formula; symmetry; case; theory; remark; surface energy γ [J m⁻²]
chalcopyrite ZnSnP2; I-42d; (110) surface, 4.0 Å film; vdW-DF-cx; -; 0.79
chalcostibite CuSbS2; Pnma; (100) surface, 15.0 Å film; GGA-PBE; doubtful: it includes the strain energy of another functional's geometry; 0.41
rhombohedral InAlPSb; #160; (11-20)-oriented surface, 6.5 Å thick film; PW91; doubtful: it includes the strain energy of another functional's geometry; 0.61
corundum-type Rh2O3; -; (0001)-oriented surface, 4.7 Å thick film; r2SCAN+D3(BJ); -; 1.85
monoclinic NiNbO4; #13; (001)-oriented surface, 9.9 Å thick film; MACE-MPA-0 (machine-learned potential); -; 1.05
monoclinic Nb2W5; #12; (001)-oriented surface, 10.5 Å thick film; r²SCAN; doubtful: it includes the strain energy of another functional's geometry; 3.54
trigonal HgZnS2; #156; (11-20)-oriented surface, 7.9 Å thick film; GGA-PBE; doubtful: it includes the strain energy of another functional's geometry; 0.16
orthorhombic TaW; #65; (010)-oriented surface, 6.9 Å thick film; EAM (force field); -; 2.26
2H-CuInO2; #194; (11-20)-oriented surface, 8.2 Å thick film; GGA-PBE; doubtful: it includes the strain energy of another functional's geometry; 1.00
tetragonal PtAl; #123; (110)-oriented surface, 9.1 Å thick film; EAM (force field); -; 0.97
TaMoN2; P-3m1; (10-10) surface, 7.4 Å film; GGA-PBEsol; -; 2.37
orthorhombic In2AlAs2Sb; #44; (010)-oriented surface, 6.5 Å thick film; GGA-PBEsol; -; 0.61
γ-TiCu; -; (001)-oriented surface, 11.8 Å thick film; GGA-PBE; -; 2.52
L12 MnPt3; -; (111)-oriented surface, 8.9 Å thick film; GGA-PBEsol; -; 2.01
rhombohedral K4ZnP2; #166; (11-20)-oriented surface, 5.7 Å thick film; GGA-PBE; -; 0.24
rhombohedral Nb2WMo2; #166; (10-11)-oriented surface, 11.3 Å thick film; GGA-PBE; doubtful: it includes the strain energy of another functional's geometry; 2.96
orthorhombic LiP5; #33; (100)-oriented surface, 5.3 Å thick film; PET-OMAD-S (machine-learned potential); -; 0.70
TiN; -; (110)-oriented surface, 10.4 Å thick film; PET-OMAD-S (machine-learned potential); -; 3.04
orthorhombic BiVN2F2; #65; (010)-oriented surface, 7.5 Å thick film; MACE-MPA-0 (machine-learned potential); -; -0.03
orthorhombic Ga3Al2As5; #44; (100)-oriented surface, 6.1 Å thick film; LDA; doubtful: it includes the strain energy of another functional's geometry; 0.91
Li3GaAl2O6; C2/m; (100) surface, 4.3 Å film; SevenNet-0 (machine-learned potential); -; 1.72
orthorhombic IrCuGe2; #58; (010)-oriented surface, 13.1 Å thick film; GGA-PBEsol; -; 1.33
orthorhombic CoNiB; #46; (010)-oriented surface, 9.8 Å thick film; SevenNet-l3i5 (machine-learned potential); -; 3.07
In3NAs2; I-4m2; (100) surface, 4.1 Å film; PET-MAD-S 1.6 (machine-learned potential); -; 0.46